Simulation summary

Formula & Symmetry & Case & Functional & Result \\
\hline
ZnO & P6$_{3}$mc & wurtzite, uniaxial compression along [0001], all other stress components relaxed & r2SCAN meta-GGA & ρv² of the softest acoustic phonon as q → 0 (compressive strain ε = 8%) 11.7 GPa \\
RuO2 & P42/mnm & rutile-type structure, in shear on (001) along [010], other stresses relaxed & r2SCAN meta-GGA & stiffness of the softest long-wavelength acoustic mode at a shear strain of 31.5% 26.9 GPa \\
InP & P6$_{3}$mc & wurtzite, uniaxial tension along [10$\bar{1}$0], all other stress components relaxed & r2SCAN meta-GGA & smallest Christoffel matrix eigenvalue ρv² over all directions at 17.5% tensile strain 10.3 GPa \\
Hf & P6$_{3}$/mmc & (10$\bar{1}$0)[$\bar{1}$2$\bar{1}$0] shear loading, all other σ$_{ij}$ = 0 & r2SCAN meta-GGA & stiffness of the softest long-wavelength acoustic mode at a shear strain of 10.5% 18.3 GPa \\
TiAl$_{3}$ & I4/mmm & D0₂₂, ideal tension in [001], relaxed transverse and shear stresses & r2SCAN meta-GGA & smallest Christoffel matrix eigenvalue ρv² over all directions at 15% tensile strain 19.6 GPa; smallest Christoffel matrix eigenvalue ρv² over all directions at 20% tensile strain 1.8 GPa \\